Calculated properties

Q: What does RPBE + transition-state theory with r2SCAN vibrations give for interstitial Al in Re2Al (I4/mmm) (remark: the same calculation in r2SCAN missed its lab check on diffusion in compounds; a lower path may exist)?
A: The log10 of the defect diffusion coefficient along the c axis in cm²/s at 300 °C is -12.1.

Q: What does rev-vdW-DF2//r2SCAN+rVV10 give for the reaction benzotriazole → C6H4N3* + H* (by N-H scission, opening one of the surface's Si-N bonds) on non-crystalline Si₃N₄ with 4.3 surface NH₂ and 4.3 surface NH per square nanometer (slab cell with a surface area of 1.16 nm²) (remark: r2SCAN+rVV10 missed its lab check on barriers; its edge-sharing tetrahedra may be unusually reactive; one patch of a glass that a learned potential made; the slab has a lower form)?
A: The activation barrier from the adsorbed state is 0.45 eV and the apparent barrier (transition state vs. separated reactants) is -0.58 eV.

Q: What does HSE06+rVV10 on r2SCAN+rVV10 geometries give for one K atom on free-standing pristine monolayer h-BN (remark: not checked against measurements)?
A: The trans-sheet penetration energy barrier measured from the as-landed position is 11.56 eV.

Task: estimate the a collision-limit estimate on CCSD(T)//PBE0-D3(BJ) result for the gas-phase reaction GeMe3(NHMe) → GeMe3 + NHMe (remark: not checked against measurements).
Answer: upper limit of log10 k∞ (k∞ in s⁻¹) at 200 °C -19.4, upper limit of log10 k∞ (k∞ in s⁻¹) at 300 °C -12.8 and upper limit of log10 k∞ (k∞ in s⁻¹) at 400 °C -8.1